PBE run on Hf2SiMoN4 [P4mm] finished: mass density = 10.16 g/cm³, avg. NN distance rNN = 2.100 Å, a-axis length = 3.124 Å, unit-cell edge length c = 8.992 Å, average distance from the Si site to its 6 nearest neighbors = 2.195 Å
PBE run on Ga3CeO4 [Amm2], at 15 GPa finished: mass density = 7.061 g/cm³, avg. NN distance rNN = 2.050 Å, average distance from the Ga site to its 4 nearest neighbors = 2.087 Å
PBEsol run on Sc2LuAlO6 [P-6m2] finished: mass density = 5.412 g/cm³, avg. NN distance rNN = 2.007 Å, a-axis length = 3.422 Å, unit-cell edge length c = 11.73 Å, average distance from the Lu site to its 5 nearest neighbors = 2.071 Å
PBE run on Ba2PTaO6 [P4/mmm] finished: mass density = 6.895 g/cm³, avg. NN distance rNN = 2.175 Å, a-axis length = 4.068 Å, unit-cell edge length c = 8.479 Å, average distance from the P site to its 6 nearest neighbors = 2.108 Å